LiAc3Mn2O9 (P-3m1, no. 164)
functional: r²SCAN+U
Neel temperature: 30 K
mean field temperature: 59 K
Curie Weiss temperature: -98 K
magnon bandwidth: 11 meV
fastest magnon speed: 5.5 km/s
slowest magnon speed: 2.2 km/s

CsAgMnCl4 (P2_1/m, no. 11)
functional: r²SCAN+U+rVV10
Neel temperature: 1.4 K
mean field temperature: 3.3 K
Curie Weiss temperature: -5.8 K
magnon bandwidth: 0.40 meV
fastest magnon speed: 0.27 km/s
slowest magnon speed: 0.04 km/s

NaMnP (P4/nmm, no. 129)
functional: DFT (r2SCAN)
Neel temperature: 377 K
mean field temperature: 1330 K
Curie Weiss temperature: -3060 K
magnon bandwidth: 163 meV
slowest magnon speed: 12 km/s

MgNiGe2O6 (C2/c, no. 15)
functional: r²SCAN+U
Neel temperature: 8.1 K
mean field temperature: 11 K
Curie Weiss temperature: -0.91 K
magnon bandwidth: 4.2 meV
fastest magnon speed: 1.2 km/s
slowest magnon speed: 0.66 km/s

BaCu(CO3)2 (P-1, no. 2)
functional: r²SCAN+U
Neel temperature: 3.8 K
mean field temperature: 8.8 K
Curie Weiss temperature: -6.9 K
magnon bandwidth: 5.1 meV
fastest magnon speed: 2.9 km/s
slowest magnon speed: 0.54 km/s

RbGdHgSe3 (Cmcm, no. 63)
functional: r²SCAN+rVV10
Neel temperature: 2.6 K
mean field temperature: 6.6 K
Curie Weiss temperature: -7.4 K
magnon bandwidth: 0.48 meV
fastest magnon speed: 0.25 km/s

CuFe2Cl8 (C2/m)
functional: r²SCAN+U+rVV10
Neel temperature: 82 K
mean field temperature: 184 K
Curie Weiss temperature: -96 K
magnon bandwidth: 125 meV
fastest magnon speed: 4.9 km/s
slowest magnon speed: 1.6 km/s

TlSr2YCu2O7 (P4/mmm)
functional: DFT (r2SCAN)
Neel temperature: 236 K
mean field temperature: 387 K
Curie Weiss temperature: -328 K
magnon bandwidth: 476 meV
fastest magnon speed: 150 km/s
slowest magnon speed: 18 km/s